Simulation summary

* P42/nmc tetragonal modification of ZrO2, clamped to the polar phase's (111) plane at +1% biaxial strain, in its own lowest orientation: r2SCAN+rVV10 (remark: not checked against measurements) orientationally averaged ε_∞ 5.09
* orthorhombic Al-Ti compound Al2Ti in Cmmm, 0.2 at.% excess Ti, with the a axis shorter than b: r2SCAN + dilute-defect thermodynamics (remark: this method missed its lab check on diffusion in compounds; uses lower magnetic states in which it wasn't relaxed) Q_eff ∥ c (300 °C, Al antisite-vacancy pair, formation + migration) 7.48 eV, Q_eff ∥ c (300 °C, Ti antisite-vacancy pair, formation + migration) 2.65 eV
* amorphous Al2O3 with 7.2 OH per nm², isopropoxodimethylaluminium adsorbed on a full inhibitor layer of acetic acid (bound by AcOH + OH* → C2H3O2* + H2O; 5.4 per nm²), 1.11 nm² cell, gas at 10 Pa: transition-state theory on rev-vdW-DF2//r2SCAN+rVV10 (remark: not checked against measurements; one patch of a glass that a learned potential made; the reference layer relaxed to a lower form; the slab has a lower form; with estimated vibrations) common logarithm of the fraction of sites occupied by the intact molecule at equilibrium at 250 °C, disregarding reactions -6.9
* AlMe3 adsorbed on Si(100)-(2×1), with one OH and one H on each dimer, and every OH on the same side of the row, coverage 0.85 per nm², intact: CCSD(T)-corrected RPA+rSE//r2SCAN+rVV10 (remark: not checked against measurements; counts from the monomer, though the vapour can be largely dimers; at best metastable, as a reacted form is lower in r2SCAN+rVV10) adsorption energy, negative when adsorption is favourable -1.25 eV
* amorphous In-Ga-Zn-O (In:Ga:Zn = 2:3:1), O atom (bonded to 3 Ga; 3.35 Å from the defect) at an O vacancy holding two H (charge 0; as two H on metals; the missing O was bonded to 2 In, 1 Ga and 1 Zn; nearest metals In at 1.8 Å, Ga at 2.1 Å, Zn at 2.4 Å, In at 2.4 Å and In at 3.4 Å): HSE06 on r2SCAN geometries (remark: such values missed their lab check; a learned potential made the glass) electric quadrupole coupling constant C_Q of the O-17 nucleus 5.79 MHz
* aqueous reaction of [Al(OH)3-NH2]⁻, a cluster representing AlN in basic solution, with OH⁻ to cleave the Al-N bond, 3 further explicit waters, etchant at 1 mol/L, hydrolysis: ωB97M-V/SMD//B3LYP-D4 (remark: this method missed its lab check; continuum solvation is poor at so high a charge; the metal has fewer neighbors than in many solids, so may react far more easily than its film; the metal may hold too few waters; ωB97M-V's barriers on metals are below measured ones) electronic part (gas phase) of the Gibbs activation barrier at 25 °C 87.0 kJ/mol, continuum solvation contribution to ΔG‡ at 25 °C -76.5 kJ/mol, contribution of the zero-point energy change to the free energy of activation at 25 °C -3.9 kJ/mol, thermal enthalpy contribution to ΔG‡ at 25 °C -0.2 kJ/mol, −TΔS‡ at 25 °C 0.0 kJ/mol
* B-doped anatase TiO2 with 2 B substituting for Ti and 1 oxygen vacancy per 16 formula units, lowest arrangement found, stress-free, space group P-1, the ideal anatase cell's axes a ≤ b, single domain at 0 K and fixed strain: r2SCAN+rVV10 with PBEsol's Born charges and ε∞ (remark: this method missed its lab check) ⟨ε_s⟩ 32.4, static dielectric constant along a 38.7, static dielectric constant along b 36.3, static dielectric tensor component ε_cc 22.2
* the gas-phase dissociative electron attachment e⁻ + NbCl3 → NbCl2⁻ + Cl: B2GP-PLYP-D3(BJ)//ωB97X-D3(BJ) (remark: not checked against measurements; a ground state's spin is unsure) thermodynamic threshold energy at 0 K 3.00 eV
* one Ti atom on a free-standing 1H-WSe2 sheet with a WSe3 vacancy complex cut from the top side, three Se neighbours of the missing W being absent, where it lands from below: r2SCAN+rVV10 (remark: this method missed its lab check) out-of-plane position relative to the sheet centre plane -0.20 angstrom
* a 3-atom Au cluster on bare TiN(100), unreacted with the surface: r2SCAN+rVV10 (remark: this method missed its lab check) energy of the heaped or upright form less the flat-lying form 0.80 eV
* non-crystalline InGaZnO4, O atom (bonded to 1 In, 1 Ga and 2 Zn; 2.74 Å from the defect) at an O vacancy (charge +2; the missing O was bonded to 1 In and 3 Zn; nearest metals Zn at 2.0 Å, Zn at 2.1 Å, In at 2.3 Å, Zn at 2.6 Å and In at 3.2 Å): DFT-r2SCAN (remark: such values missed their lab check; a learned potential made the glass) electric quadrupole coupling constant C_Q of the O-17 nucleus -1.85 MHz, η (EFG) 0.79
* 4-atom Ni cluster on a free-standing MoS2 monolayer with 1/16 of the top-layer S atoms removed, lowest form found, unreacted with the surface: rev-vdW-DF2 (remark: the same calculation in r2SCAN+rVV10 missed its lab check; each separated part has a vacancy of its own) E_b = [n E_adatom/slab − E_cluster/slab − (n − 1) E_slab]/n -0.57 eV, ΔE for detaching one adatom to infinite separation on the surface -1.04 eV, energy to split into supported clusters of 2 and 2 atoms -0.06 eV
* rock-salt TaC in Fm-3m, vanadium-for-Ta substitution: RPBE (remark: not checked against measurements) defect relaxation volume -3.3 Å3, solute local moment 0.4 μB, total magnetization change on defect formation 0.4 μB, strain derivative of the formation energy under tensile biaxial strain in the (001) plane 106 meV/%, strain coefficient of the formation energy for uniaxial stress along [100], tension positive 45 meV/%
* ionizing collision of an electron with a free CHFCl2 molecule producing CHCl2 + F⁺ + 2e: PBE0-D3(BJ)//ωB97X-D3(BJ) thermodynamic threshold energy at 0 K 21.91 eV
* clean Cu(111), reaction Ru(tmm)(CO)3 → Ru(CO)3* + tmm* (Ru(tmm)(CO)3 = tricarbonyl(trimethylenemethane)ruthenium) at a full inhibitor layer of hexanethiol (bound by HexSH → C6H13S* + ½ H2; 6.1 per nm²), 1.48 nm² cell: r2SCAN+rVV10 (remark: not checked against measurements; from a constrained structure, not a true saddle; the inhibitors move aside, over an unknown barrier) apparent barrier (transition state vs. separated reactants) 7.60 eV, ΔE‡ (from the adsorbed state) 7.92 eV, change in transition-state energy on inhibition, inhibited minus uninhibited, most favourable site on each surface 8.14 eV
* O vacancy close to the interface between Al2O3 and 4H-SiC(0001), 5.9 Å into the amorphous Al2O3 from interface 1, the Si face, (0001), of 4H-SiC against Al2O3, at a site bonded to 3 Al, Fermi level at the VBM of 4H-SiC, against O2 molecules: DFT-HSE06 (remark: one site in one model; includes a wider rearrangement of the stack; not converged with the cell's size; a lower structure may be missing; not checked against measurements) ΔE_f, charge state +2 1.94 eV
* AlCp adsorbed on Al-terminated RuAl(100): RPBE//rev-vdW-DF2 (remark: the same calculation in rev-vdW-DF2 missed its lab check on binding energies) harmonic ΔG_ads at 200 °C, 10 Pa 0.74 eV, harmonic ΔG_ads at 300 °C, 10 Pa 0.97 eV, harmonic ΔG_ads at 400 °C, 10 Pa 1.19 eV
* gas-phase fragmentation of SbCl2Br⁺ to Br⁺ and neutral SbCl2: ωB97M-V//ωB97X-D3(BJ) (remark: not checked against measurements) energy change on dissociation at 0 K 4.32 eV
* the Cu vacancy on Al/Cu-terminated C2/m CuAl(001), ideal cut, lowest-energy termination, cell with β = 125°: DFT-PBEsol (remark: not checked against measurements) effective energy of formation at 300 °C with respect to the bulk stoichiometric crystal 0.16 eV
* N_O defect in a-In-Zn-O (In/Zn = 5/1), at an O site originally bonded to Zn at 1.87 Å, Zn at 1.91 Å, In at 2.03 Å: DFT-r2SCAN (remark: a learned potential made the glass; not checked against measurements, and a related check on crystals missed; a single hole may be bound too weakly; one site in one model; in a larger cell the conduction band may take its electrons) effective U of the defect 0.48 eV
* Al(CH3)3 adsorbed on the Ru (10-15) facet: rev-vdW-DF2 (remark: this method missed its lab check; some starts fell apart, so it may be short-lived) surface binding energy of the adsorbate, E_b (negative if bound) -2.69 eV, formation energy relative to Al(s), CH4(g) and H2(g) -0.68 eV
* gas-phase reaction MnBr3 → MnBr2 + Br: a collision-limit estimate on ωB97M-V//PBE0-D3(BJ) (remark: not checked against measurements) log₁₀ of the upper-bound high-pressure-limit rate coefficient in s⁻¹ at 200 °C 4.7, log₁₀ of the upper-bound high-pressure-limit rate coefficient in s⁻¹ at 300 °C 6.6, log₁₀ of the upper-bound high-pressure-limit rate coefficient in s⁻¹ at 400 °C 7.9
* CO adsorbed on Al-terminated γ-TiAl(110): optB88-vdW//rev-vdW-DF2 (remark: the same calculation in rev-vdW-DF2 missed its lab check) surface binding energy of the adsorbate, E_b (negative if bound) -1.58 eV, formation energy taking CH4(g), H2O(g) and H2(g) as reference states 1.05 eV
* dissociation of adsorbed MoOBr4 into adsorbed MoOBr3 and Br on Mo(111): rev-vdW-DF2 (remark: this method missed its lab check; no saddle, as the path falls straight to the products; a reactant or product has no intact minimum; further bonds break past the saddle) highest energy on the proposed pathway, relative to the vapour-phase reactant -7.50 eV
* dissociative electron capture by gaseous AlCl2(NSi2H6) to form the AlCl2⁻ anion and neutral NSi2H6: PBE0-D3(BJ)//ωB97X-D3(BJ) (remark: not checked against measurements) thermodynamic threshold energy at 0 K 2.35 eV
* wurtzite GaN doped with 16.7% Y on the cation sites, (0001) film at +2% biaxial strain, one quasi-random Ga40Y8N48 cell, uniform polarization reversal through the layered hexagonal structure: HSE06 on r2SCAN+rVV10 geometries calculated electronic band gap (at the transition state) 2.6 eV
* [CeF3(H2O)5]⁺ dissolved in water, dodecahedral, singlet: B3LYP-D4/C-PCM with no outer waters highest normal-mode frequency (harmonic) 3834 cm^-1
* gas-phase dissociation Sn(OtBu) → Sn + OtBu: B2GP-PLYP-D3(BJ)//ωB97X-D3(BJ) (remark: not checked against measurements; an atom's spin-orbit lowering may be too small) bond dissociation energy at 0 K 3.35 eV
* amorphous Si3N4 with F and NH surface densities of 4.3 and 4.3 nm⁻², respectively, etch step (*N)2SiF2 + HF(g) + H2O(g) → (*N)SiF3 + *NH + H2O(g) (HF breaking the Si-N back bond, with H2O as the proton's relay; once the site has reacted with 1 HF), at the Si that starts bonded to F at 1.58, F at 1.58, N at 1.72 and N at 1.74 Å, whose 1.72 Å bond breaks, 1.16 nm² cell: r2SCAN+rVV10 (remark: one patch of a glass that a learned potential made; one site of one small amorphous model; the surface is metastable, as it has a lower form) pre-reaction highest occupied energy level of the slab with respect to vacuum -6.28 eV, slab LUMO energy vs. vacuum before the reaction step -2.10 eV
* a Si vacancy near the interface of HfO2/SiO2 on Si0.75Ge0.25(001) strained to Si, 7.3 Å into the Si0.75Ge0.25 from interface 1, the upper (001) face of Si0.75Ge0.25 against SiO2, at a site bonded to 2 Ge + 2 Si: TASK (remark: one site in one model; one charge is only metastable; a nearby site is lower; a lower state of another sort isn't counted; not converged with the cell's size; the same calculation in HSE06 missed its lab check) trap energy E_T − E_V for the +2/+1 transition, with respect to the Si0.75Ge0.25 valence band -0.57 eV, trap energy E_T − E_V for the +1/0 transition, with respect to the Si0.75Ge0.25 valence band -0.18 eV
* SiO2(101) (α-cristobalite, single SiOH: 4.9 nm⁻²), N atom (in C6H19AlN3; bonded to 2 C and Al) of reacted Al(NMe2)3 (turned into C6H19AlN3 (with H from the slab, on O)), coverage 0.61 per nm²: PBEsol ΔSCF on r2SCAN+rVV10 geometries (remark: its lab check passed, but had no case like this; other products may be lower) N 1s core-level binding energy (CLBE, from the surface's pre-adsorption vacuum level, aligned to one measured peak) 403.40 eV
* aqueous cleavage of the Si-O bond of Si(C2H5)(OH)2-OSiH3 (a cluster model of a low-k film or a silane's monolayer) by HF, 3 further explicit waters, etchant at 1 mol/L, associative path: ωB97M-V/C-PCM//B3LYP-D4 (remark: this method missed its lab check; the change with temperature is unreliable) per-bond log10 TST rate (rate in s⁻¹) for 1 M etchant at T = 80 °C 0.0